First-principles data

We ran rev-vdW-DF2//r2SCAN+rVV10 on the reaction SiHCl* → Si* + HCl(g) (elimination from an adsorbed fragment; the group's Cl leaves with one of its own H atoms) bridging the two atoms of one dimer (Si and Si) on otherwise clean silicon (001)-(2×1) surface (periodic surface cell, 2.36 nm²) (remark: not checked against measurements; its electronic state is in doubt; the path was followed in a higher electronic state; the products lie above the transition state; the saddle covers only part of the step) and found that its activation barrier is 0.71 eV.

When the reaction O-H* + O-AlMe(OiPr)* → (O)2Al(OiPr)* + CH4 (later ligand exchange; following O-H* + AlMe2(OiPr) → O-AlMe(OiPr)* + CH4; the grafted Al is bonded to one O and one OH of the surface) on amorphous SiO₂ with a surface OH concentration of 4.1 per nm² (periodic surface cell, 1.45 nm²) is calculated with HSE06-D3(BJ)//r2SCAN+rVV10 (remark: r2SCAN+rVV10 missed its lab check on barriers; a higher saddle may lie on the way; one patch of a glass that a learned potential made), the activation barrier is 0.97 eV.